Calculated properties

KSn2SbTe4 (C2/m) was studied in r2SCAN+rVV10, where its volume per atom equals 34.0 Å³/atom.